DFT results

Calculations on Si at the O position (SiO) in rhombohedral YOF with r2SCAN with HSE06 band edges (remark: the host's gap may be too narrow; the carriers probably lie mostly on the host's atoms) yield a double acceptor level (−1/−2) above Ev of 4.89 eV and a double acceptor level (−1/−2) below Ec of 1.74 eV. With hybrid DFT (HSE06), we obtain for the nitrogen-on-oxygen substitutional defect in In2O3 (amorphous) (at an O site originally bonded to In at 2.09 Å, In at 2.14 Å, In at 2.21 Å, In at 2.27 Å) (remark: a learned potential made the glass; not checked against measurements, and a related check on crystals missed; one site in one model) a transition level (+1/−1) above Ev of 1.73 eV. With r2SCAN+rVV10, we obtain for O on Te's site beside a vacancy of Te across the layer in free-standing monolayer 2H-MoTe2 (remark: such values missed their lab check) an acceptor level (0/−1) above Ev of 1.07 eV, an acceptor level (0/−1) below Ec of 0.10 eV and a (0/-1) transition level referenced to vacuum of -4.01 eV. With DFT (r2SCAN), we obtain for substitutional N at the O site in low-density amorphous InGaZnO4 (ρ = 5.24 g/cm³) (at an O site originally bonded to Ga at 1.91 Å, Zn at 1.95 Å, In at 2.17 Å) (remark: a learned potential made the glass; not checked against measurements, and a related check on crystals missed; one site in one model) a transition level (+1/−1) above Ev of 0.23 eV. With DFT (r2SCAN), we obtain for interstitial Co in 4H-SiC [P63mc] (net spin 1 μB at charge 0 and 0 μB at charge -1) (remark: one charge is never the lowest (negative U); this method missed its lab check) an acceptor level (0/−1) above Ev of 1.38 eV and an acceptor level (0/−1) below Ec of 1.23 eV. With DD-r2SCAN, we obtain for a N–F defect pair (NO–FO) in sapphire (Al2O3) (in its lowest form at each charge) (remark: its two charges lie on unlike sites or axes; not checked against measurements) a donor level (+1/0) above Ev of 3.56 eV, a pressure coefficient of the (+1/0) charge transition level with respect to the valence band edge of 0 meV/GPa and a linear pressure coefficient of E_CBM − ε(+1/0) of 50 meV/GPa. Calculations on Ga on Sn's site in free-standing monolayer 1T-SnSe2 with dielectric-dependent range-separated hybrid r2SCAN (remark: such values missed their lab check) yield a double donor level (+2/+1) above Ev of 0.54 eV, a double donor level (+2/+1) below Ec of 1.83 eV, a (+2/+1) transition level referenced to vacuum of -6.51 eV, a transition level (+1/−1) above Ev of 1.14 eV, a transition level (+1/−1) below Ec of 1.22 eV and a (+1/-1) transition level referenced to vacuum of -5.90 eV. Calculations on an Au–Al defect pair (AuSi–AlSi) in Si (net spin 2 μB at charge 0 and 1 μB at charge -1) with HISS (remark: the spin is unsure; this method missed its lab check) yield an acceptor level (0/−1) above Ev of 0.73 eV and an acceptor level (0/−1) below Ec of 0.69 eV.